the gas-phase abstraction Ru(cymene)(chd) + OH → Ru(cyclo[C(C(CH3)2)CHCHC(CH3)CHCH])(chd) + H2O, chd: 1,3-cyclohexadiene, cymene: p-cymene | PW6B95-D3(BJ)//ωB97X-D3(BJ) (remark: the same calculation in ωB97M-V missed its lab check on transition metals' reaction enthalpies) | ΔH of reaction at 298 K -131.4 kJ/mol
the gas-phase reaction CpH → Cp + H | PBE0-D3(BJ) | molar reaction enthalpy at 298 K 330.7 kJ/mol | entropy change on reaction at a temperature of 298 K and a pressure of 1 bar 127 J/(mol K)
insertion channel of the gas-phase SiH2 + AlCl3 reaction leading to Al(SiH2Cl)Cl2 | PBE0-D3(BJ)//ωB97X-D3(BJ) | ΔH of reaction at 298 K -191.2 kJ/mol
gas-phase reaction In(CH3)3 + HCl → In(CH3)2Cl + CH4 | PW6B95-D3(BJ)//ωB97X-D3(BJ) | ΔH of reaction at 298 K -169.6 kJ/mol
gas-phase reaction Hf(CH3O)(MeCp)2(CH3) + SiH3OH → Hf(OSiH3)(CH3O)(MeCp)(CH3) + MeCpH, second reactant: a molecular model of a lone silanol, in its smallest model; surface modeled: silica; MeCpH: 1-methylcyclopentadiene | PW6B95-D3(BJ)//ωB97X-D3(BJ) (remark: not checked against measurements) | ΔH of reaction at 298 K -12.9 kJ/mol
the gas-phase reaction SbH2(vinyl) → SbH + C2H4 | r2SCAN-D4//PBE0-D3(BJ) (remark: not checked against measurements) | enthalpy change of the reaction at 298 K 65.2 kJ/mol
the gas-phase addition MoO2I2 + SiH2Cl2 → MoO(SiH2ClO)ClI2 | CCSD(T)//ωB97X-D3(BJ) (remark: not checked against measurements) | ΔH of reaction at 298 K -6.0 kJ/mol
the gas-phase reaction Al(CH3)2F → Al(CH2)F + CH4 | PBE0-D3(BJ) (remark: not checked against measurements) | molar reaction enthalpy at 298 K 302.0 kJ/mol | entropy change on reaction at a temperature of 298 K and a pressure of 1 bar 131 J/(mol K)
gas-phase reaction HfCp2Me2 + H2O → HfCp2Me(OH) + CH4 | r2SCAN-D4//PBE0-D3(BJ) (remark: not checked against measurements) | enthalpy change of the reaction at 298 K -162.0 kJ/mol
gas-phase reaction Al(N(CH3)2)2(CH3) → Al(N(CH3)2)(CH3) + N(CH3)2 | CCSD(T)//PBE0-D3(BJ) (remark: not checked against measurements) | molar reaction enthalpy at 298 K 386.1 kJ/mol
gas-phase reaction Mo(CO)5 + cyclo[NHSiH2NHSiH2] → MoH(cyclo[NSiH2NHSiH2])(CO)5, second reactant: a molecular model of a silazane ring of two Si; surface modeled: silicon nitride | r2SCAN-D4//ωB97X-D3(BJ) (remark: not checked against measurements; a structure keeps a stray imaginary mode) | ΔH of reaction at 298 K 28.7 kJ/mol
gas-phase reaction Ru(C2H5)Cp(CO)2 → Ru(C2H5)(CO)2 + Cp | rev-vdW-DF2//PBE0-D3(BJ) (remark: not checked against measurements) | molar reaction enthalpy at 298 K 377.2 kJ/mol
gas-phase reaction Al(N(CH3)2)2(dmap) → Al(N(CH3)2)(dmap) + N(CH3)2, dmap: 1-dimethylamino-2-propoxide | r2SCAN+rVV10//PBE0-D3(BJ) (remark: not checked against measurements) | molar reaction enthalpy at 298 K 364.5 kJ/mol
gas-phase reaction SiH2I2 + HCOOH → SiHI2OCHO + H2 | PBE0-D3(BJ)//ωB97X-D3(BJ) | ΔH of reaction at 298 K -61.4 kJ/mol
gas-phase formation of SiCl3CH2CH3 and ZnH(C2H5) from SiHCl3 and Zn(C2H5)2 via ligand exchange | CCSD(T)//ωB97X-D3(BJ) (remark: not checked against measurements) | ΔH of reaction at 298 K -37.1 kJ/mol
gas-phase reaction MoF4 → MoF3 + F | r2SCAN+rVV10//PBE0-D3(BJ) | molar reaction enthalpy at 298 K 460.0 kJ/mol
the gas-phase reaction Ni(EtCp)2 + H2 → Ni(EtCp)H + EtCpH | PBE0-D3(BJ) (remark: not checked against measurements) | enthalpy change of the reaction at 298 K 147.9 kJ/mol | reaction entropy at a temperature of 298 K and a pressure of 1 bar 78 J/(mol K)
gas-phase ligand exchange Pt(MeCp)(CH3)3 + AlH(CH3)2 → PtH(MeCp)(CH3)2 + Al(CH3)3 | ωB97M-V//ωB97X-D3(BJ) (remark: not checked against measurements) | ΔH of reaction at 298 K -59.2 kJ/mol | molar Gibbs energy change on reaction at 100 °C and a pressure of 1 bar -59.1 kJ/mol | molar Gibbs energy change on reaction at 200 °C and a pressure of 1 bar -59.1 kJ/mol | molar Gibbs energy change on reaction at 300 °C and a pressure of 1 bar -59.1 kJ/mol | molar Gibbs energy change on reaction at 400 °C and a pressure of 1 bar -59.2 kJ/mol
gas-phase reaction Mg(NEt2)2 → Mg(NHEt)(NEt2) + C2H4 | CCSD(T)//PBE0-D3(BJ) (remark: not checked against measurements) | enthalpy change of the reaction at 298 K 80.8 kJ/mol
gas-phase reaction Al(N(CH3)2)Br2 → AlBr2 + N(CH3)2 | ωB97M(2)//PBE0-D3(BJ) (remark: not checked against measurements) | molar reaction enthalpy at 298 K 389.4 kJ/mol
gas-phase reaction Al(CH2CHCH2)I2 → Al(CH2CHCH2)I + I | r2SCAN+rVV10//PBE0-D3(BJ) (remark: not checked against measurements) | molar reaction enthalpy at 298 K 301.9 kJ/mol
gas-phase reaction Ru(EtCp)(dmpd) + NH3 → Ru(dmpd)(NH2) + EtCpH, dmpd: 2,4-dimethylpentadienyl | ωB97M(2)//PBE0-D3(BJ) (remark: not checked against measurements) | enthalpy change of the reaction at 298 K 274.1 kJ/mol
gas-phase reaction CH3NHCN → CH3NCN + H | optB88-vdW//PBE0-D3(BJ) (remark: not checked against measurements) | molar reaction enthalpy at 298 K 357.0 kJ/mol
the gas-phase reaction SnH3(OtBu) → SnH3(OH) + Me2C=CH2 | r2SCAN-D4//PBE0-D3(BJ) (remark: not checked against measurements) | enthalpy change of the reaction at 298 K 60.8 kJ/mol